Computed values

crystal	space group	case	theory	remark	result
MgZr3Pt2	P4/mmm	-	LDA	doubtful: it includes the strain energy of another functional's geometry	ΔE_f -0.60 eV/atom
CoPt3Ni4	Imm2	(100) in-plane biaxial strain of -1%	PBEsol	-	cell length a 3.635 Å; unit-cell parameter b 3.672 Å; cell length c 14.62 Å; ρ 14.95 g/cm3; mean nearest-neighbour distance 2.535 Å; minimum first-shell distance around Pt 2.516 Å
CdBe3S3Te	R3m	-	PBEsol	-	ΔE_f -0.67 eV/atom
CaPd3Ge	Imma	-	PET-OMat-S (machine-learned potential)	-	ΔE_f -0.61 eV/atom